Computed values

| Compound | Symmetry | Case | Functional | Remark | Result | measured |
|---|---|---|---|---|---|---|
| cubic CaTe₂ | Pa3̄, #205 | (100) facet | r²SCAN | - | ionisation energy 5.41 eV | - |
| B2 CuBe | - | - | r2SCAN+rVV10 | - | bulk modulus B 159 GPa | - |
| Na5InSe4 | Pbca | - | r2SCAN+rVV10 | - | volume 28.6 Å³ per atom | - |
| tetragonal ZnGa₂SiSb₄ | I4̄2m, #121 | carriers: both | a model fitted to full electron-phonon transport (PBEsol, on bands fitted to HSE06's, with spin-orbit coupling) | - | p-type PF_max (averaged over directions, model fitted to full electron-phonon matrix elements) 42 μW/(cm K²) | - |
| trigonal ZnPdO₃ | P3̄1c, #163 | - | G0W0@r2SCAN, with spin-orbit coupling where it matters, averaged at 300 K, over all directions | - | G0W0 avg. electron mass m* 1.09 m_e | - |
| monoclinic Na₄GaAlTa₂O₁₀ | Cc, #9 | (211̄) facet | r²SCAN | - | γ_surf 1.18 J m-2 | - |
| rhombohedral Li₅Ti₈O₁₆ | R3̄m, #166 | - | r²SCAN | - | ΔE_f -3.01 eV per atom | - |
| cubic ScIr₃H | Pm3̄m, #221 | - | SCAN | - | net magnetic moment μ 0.00 μB per atom | - |
| orthorhombic K₂Pd₃Te₄ | Fddd, #70 | temperature: 300 | Boltzmann equation in the hybrid HSE06 | - | average lattice thermal conductivity at 300 K from the Boltzmann transport equation (HSE06) 0.36 W/m-K; lowest directional lattice thermal conductivity at 300 K from the Boltzmann transport equation with HSE06 0.18 W/m-K; κ_ph anisotropy ratio (max/min, 300 K, HSE06-BTE) 2.65; mode-averaged relative phonon linewidth ⟨Γ/ω⟩ (HSE06 + BTE, 300 K) 7.40 %; wave-like tunneling fraction of κ_L at 300 K from the Boltzmann transport equation with HSE06 26.00 % | - |
| rhombohedral In₂Al₃BiSb₄ | R3m, #160 | (0001) facet | r2SCAN+rVV10 | may be polar | γ_surf 0.82 J m-2 | - |
| trigonal MnCrNbO₆ | P312, #149 | - | HSE06 | - | computed band gap E_g 2.55 eV | - |
| orthorhombic AlSiS₃ | Cmc2₁, #36 | - | optB88-vdW | - | net magnetic moment μ 0.00 μB per atom | - |
| orthorhombic Li₃CrF₆ | Pna2₁, #33 | - | HSE06 | - | maximum on-site magnetic moment 2.41 μB; magnetisation μ_0M 0.00 T; E(lowest non-FM order) − E(FM) 0.0 meV per magnetic atom | - |
| orthorhombic BiAsO₃ | Pnn2, #34 | - | r2SCAN+D4 | - | computed lowest direct bandgap 3.35 eV | - |
| cubic LiH | Fm3̄m, #225 | - | r2SCAN+rVV10 | - | ΔE_f -0.48 eV per atom | formation enthalpy = -21.6 kcal/mol (298 K, calorimetry) |
| B2O3 | Cm | (20-1) surface | r²SCAN | - | γ_surf 0.04 J m-2 | B2O3 (phase not stated): mean surface energy = 0.096 J/m² (solid) |
| orthorhombic Ca₂YCu | Cmcm, #63 | - | r2SCAN, from the Fermi surface | - | ⟨ħω_p⟩ 3.18 eV | - |
| monoclinic CuBeF₄ | C2/c, #15 | temperature: 300 | Boltzmann equation in PET-MAD, on a structure that the potential relaxed and DFT didn't | - | fractional contribution of the wave-like channel to κ_ph at T = 300 K from the BTE using a machine-learning potential (MLP) 9.12 %; fractional four-phonon scattering rate Γ_4/Γ_tot of heat-carrying phonons at 300 K from the Boltzmann transport equation (BTE) using an ML interatomic potential 10.4 %; phonon mean free path at which the normalized cumulative κ_L reaches 0.5 (BTE with an MLFF, T = 300 K) 16.1 nm; lattice thermal conductivity κ_a at 300 K (Boltzmann transport, ML potential) 4.59 W/m-K; phononic thermal conductivity κ_ph parallel to the crystallographic b axis at 300 K from the BTE with a machine learning potential (MLP) 4.10 W/m-K; phonon thermal conductivity along the c axis at 300 K from the BTE with an ML potential 3.50 W/m-K | - |
| Al4As2S3 | Cc | - | r2SCAN+rVV10 | - | ΔE_f -0.94 eV per atom | - |
| monoclinic Na₂SbAsSe₄ | C2, #5 | - | at 0 K, r2SCAN+rVV10 | - | maximum clamped Pockels coefficient r^S 77.18 pm/V; highest clamped EO figure of merit n³r 1823.1 pm/V; clamped n³r/ε in the optimal direction (ε parallel to the applied field) 49.42 pm/V | - |
| rhombohedral Ti₃Nb₉AlSb₃ | R3, #146 | - | r2SCAN+rVV10 | - | ΔE_f -0.35 eV per atom | - |
| Ca2Ta2O7 | Fd-3m | - | r²SCAN | - | lattice thermal conductivity κ_a at 300 K from r2SCAN BTE calculations 3.25 W/m-K; BTE-calculated b-direction phonon thermal conductivity κ_ph at 300 K in r2SCAN 3.25 W/m-K; c-axis lattice thermal conductivity at 300 K from the Boltzmann transport equation with r2SCAN 3.25 W/m-K; phonon mean free path at 50% cumulative lattice thermal conductivity at 300 K (BTE, r2SCAN) 12.3 nm; average lattice thermal conductivity κ_L at 300 K without isotope scattering (Boltzmann transport equation, r2SCAN) 3.27 W/m-K; proportion of heat-carrying phonon scattering due to four-phonon interactions in an r2SCAN BTE calculation at 300 K 18.5 % | - |
| tetragonal Hg₂TlBi₂ | I4/mmm, #139 | - | r2SCAN+rVV10, from the Fermi surface | - | ⟨ħω_p⟩ 6.08 eV | - |
| LiF | P63/mmc | (0001) surface | r²SCAN | - | ionisation energy 8.29 eV | LiF (Fm-3m): ionisation energy = 12 eV (approximate value, top of F 2p valence band) |
| monoclinic CsGe₈H | P2/m, #10 | - | HSE06 | - | computed band gap E_g 0.94 eV | - |
| AcZn2 | Imma | - | r2SCAN with the coupling to phonons | - | Sommerfeld constant γ from r2SCAN 14.69 mJ/(mol K²) | - |
| Ti4Ta3N8 | P-1 | - | r²SCAN | - | ρ_calc 9.03 g/cm³; cohesive energy 7.01 eV per atom; Fermi-level density of states 0.27 per eV per atom | - |
| monoclinic Pm₇Mn₉O₂₈ | Cm, #8 | temperature: 300 | r2SCAN+U | - | four-phonon scattering fraction for heat-carrying modes at 300 K from the Boltzmann transport equation with r2SCAN+U 16.4 %; Λ_50 (r2SCAN+U phonon BTE, 300 K) 24.2 nm | - |
| rhombohedral ZrSnSe₃ | R3̄, #148 | temperature: 300 | Boltzmann equation in PET-MAD, on a structure that the potential relaxed and DFT didn't | - | fractional contribution of the wave-like channel to κ_ph at T = 300 K from the BTE using a machine-learning potential (MLP) 23.00 %; fractional four-phonon scattering rate Γ_4/Γ_tot of heat-carrying phonons at 300 K from the Boltzmann transport equation (BTE) using an ML interatomic potential 11.0 %; phonon mean free path at which the normalized cumulative κ_L reaches 0.5 (BTE with an MLFF, T = 300 K) 13.0 nm; lattice thermal conductivity κ_a at 300 K (Boltzmann transport, ML potential) 1.01 W/m-K; phononic thermal conductivity κ_ph parallel to the crystallographic b axis at 300 K from the BTE with a machine learning potential (MLP) 1.01 W/m-K; phonon thermal conductivity along the c axis at 300 K from the BTE with an ML potential 0.93 W/m-K | - |
| NdCrMnB6 | Imm2 | - | r²SCAN | 4f levels left out | computed band gap E_g 0.00 eV | - |
| hexagonal MgNbB₄ | P6/mmm, #191 | (0001) facet | PBEsol | - | WF 3.58 eV | - |
| cubic Mo | Pm3̄n, #223 | - | r²SCAN | - | ρ_calc 10.04 g/cm³; cohesive energy 5.52 eV per atom; Fermi-level density of states 0.515 per eV per atom | Mo (Im-3m): density = 10220 kg/m³ (>99% pure); Mo (bcc, Im-3m): cohesive energy = 6.82 eV per atom |